bare Ru(0001), reaction Si(nBu)(OH)3 → C4H11O3Si* + H* (by C-H scission; Si(nBu)(OH)3 = butyltrihydroxysilane), 1.01 nm² cell, gas at 10 Pa / transition-state theory on r2SCAN+rVV10 (remark: this method missed its lab check on sticking probabilities; crowded by its periodic images; with estimated vibrations) / lg(A/s⁻¹) for the forward reaction of the adsorbed reactant, T = 250 °C: 12.4 / log10 of the forward rate constant from the adsorbed state (s⁻¹) at 250 °C: 9.5
bare W(110) slab, reaction [C6H13S]* + Mo(CO)6 → [C6H13S]Mo(CO)5* + CO at a full inhibitor layer of hexanethiol (bound by HexSH → C6H13S* + ½ H2; 6.1 per nm²), less one molecule per cell,, in-plane cell area 1.48 nm², pressure of the gas 10 Pa / transition-state theory on r2SCAN+rVV10 (remark: not checked against measurements; a lower path may exist; from a constrained structure, not a true saddle; the reference layer relaxed to a lower form; the top may be a constrained point on the way into the layer; with estimated vibrations) / lg(A/s⁻¹) for the forward reaction of the adsorbed reactant, T = 250 °C: 12.1 / log10 of the forward rate constant from the adsorbed state (s⁻¹) at 250 °C: -18.4
amorphous Si₃N₄ surface with 4.3 NH₂ nm⁻² and 4.3 NH nm⁻², reaction [C4H7O2]* + Ru(EtCp)2 → EtCp* + [C4H7O2]Ru(EtCp) (Ru(EtCp)2 = bis(ethylcyclopentadienyl)ruthenium) at a full inhibitor layer of butanoic acid (bound by nPrCOOH + NH2* → C4H7O2* + NH3; 4.3 per nm²), less one molecule per cell,, in-plane cell area 1.16 nm², pressure of the gas 10 Pa / transition-state theory on r2SCAN+rVV10 (remark: not checked against measurements; from a constrained structure, not a true saddle; its edge-sharing tetrahedra may be unusually reactive; one patch of a glass that a learned potential made; the slab has a lower form; with estimated vibrations) / lg(A/s⁻¹) for the forward reaction of the adsorbed reactant, T = 250 °C: 12.9 / log10 of the forward rate constant from the adsorbed state (s⁻¹) at 250 °C: -38.0
bare TiN(100), reaction [C4H9S]* + TiCl4 → Cl* + [C4H9S]TiCl3* at a full inhibitor layer of butanethiol (bound by BuSH → C4H9S* + ½ H2; 5.6 per nm²), 1.78 nm² cell, gas at 10 Pa / transition-state theory on r2SCAN+rVV10 (remark: not checked against measurements; a higher saddle may lie on the way; from a constrained structure, not a true saddle; the reference layer relaxed to a lower form; the top may be a constrained point on the way into the layer; with estimated vibrations) / lg(A/s⁻¹) for the forward reaction of the adsorbed reactant, T = 250 °C: 12.0 / log10 of the forward rate constant from the adsorbed state (s⁻¹) at 250 °C: -14.5
bare Cu(111), reaction [C5H4N]* + Ru(tmm)(CO)3 → [C5H4N]Ru(tmm)(CO)2* + CO (Ru(tmm)(CO)3 = tricarbonyl(trimethylenemethane)ruthenium) at a full inhibitor layer of pyridine (bound by pyridine → C5H4N* + ½ H2; 4.7 per nm²), less one molecule per cell,, 1.48 nm² cell, gas at 10 Pa / transition-state theory on r2SCAN+rVV10 (remark: not checked against measurements; from a constrained structure, not a true saddle; with estimated vibrations) / lg(A/s⁻¹) for the forward reaction of the adsorbed reactant, T = 250 °C: 13.0 / log10 of the forward rate constant from the adsorbed state (s⁻¹) at 250 °C: -17.4
amorphous SiO₂ with 4.1 OH per 100 Å² of surface, reaction O-[C4H12NSi]* + AlMe2(OiPr) → O-AlMe(OiPr)* + [C4H12NSi]Me (AlMe2(OiPr) = isopropoxodimethylaluminium) at a full inhibitor layer of bis(dimethylamino)dimethylsilane (bound by SiMe2(NMe2)2 + H* → SiC4H12N* + C2H7N; 2.1 per nm²), less one molecule per cell,, in-plane cell area 1.45 nm², pressure of the gas 10 Pa / transition-state theory on r2SCAN+rVV10 (remark: not checked against measurements; one patch of a glass that a learned potential made; the reference layer relaxed to a lower form; the slab has a lower form; with estimated vibrations) / lg(A/s⁻¹) for the forward reaction of the adsorbed reactant, T = 250 °C: 13.1 / log10 of the forward rate constant from the adsorbed state (s⁻¹) at 250 °C: -9.4
amorphous Al₂O₃ with 7.2 OH per 100 Å² of surface, reaction MoCl5 → MoCl4* + Cl* at a full inhibitor layer of CF3C2H4SH (bound by CF3C2H4SH + OH* → C3H4SF3* + H2O; 2.7 per nm²), in-plane cell area 1.11 nm², pressure of the gas 10 Pa / transition-state theory on r2SCAN+rVV10 (remark: not checked against measurements; from a constrained structure, not a true saddle; one patch of a glass that a learned potential made; the slab has a lower form; with estimated vibrations) / lg(A/s⁻¹) for the forward reaction of the adsorbed reactant, T = 400 °C: 13.2 / log10 of the forward rate constant from the adsorbed state (s⁻¹) at 400 °C: 1.2
model native oxide of W: a-WO₃, 4.1 OH nm⁻², reaction pyridine → C5H4N* + H* (by C-H scission), in-plane cell area 1.46 nm², pressure of the gas 10 Pa / transition-state theory on r2SCAN+rVV10 (remark: this method missed its lab check on sticking probabilities; a lower path may exist; one patch of a glass that a learned potential made; with estimated vibrations) / lg(A/s⁻¹) for the forward reaction of the adsorbed reactant, T = 250 °C: 13.8 / log10 of the forward rate constant from the adsorbed state (s⁻¹) at 250 °C: -12.5
Cu2O(100) with 5.6 bridging OH per nm² (a model of copper's native oxide), carrying the product of O-H* + RuO4 → O-RuO3(OH)*, reaction RuO3(OH)* + H2 → RuHO2(OH)2*, in-plane cell area 1.43 nm², pressure of the gas 10 Pa / transition-state theory on r2SCAN+rVV10 (remark: not checked against measurements; a spin crossing wasn't calculated; the precursor's own reaction is doubtful; with estimated vibrations) / lg(A/s⁻¹) for the forward reaction of the adsorbed reactant, T = 250 °C: 10.8 / log10 of the forward rate constant from the adsorbed state (s⁻¹) at 250 °C: -1.7
amorphous HfO₂ with 6.7 OH per 100 Å² of surface, reaction [C6H6N]* + Ru(tmm)(CO)3 → [C6H6N]Ru(tmm)(CO)2* + CO (Ru(tmm)(CO)3 = tricarbonyl(trimethylenemethane)ruthenium) at a full inhibitor layer of aniline (bound by aniline + OH* → C6H6N* + H2O; 4.2 per nm²), less one molecule per cell,, in-plane cell area 1.19 nm², pressure of the gas 10 Pa / transition-state theory on r2SCAN+rVV10 (remark: not checked against measurements; from a constrained structure, not a true saddle; one patch of a glass that a learned potential made; with estimated vibrations) / lg(A/s⁻¹) for the forward reaction of the adsorbed reactant, T = 250 °C: 13.2 / log10 of the forward rate constant from the adsorbed state (s⁻¹) at 250 °C: -10.9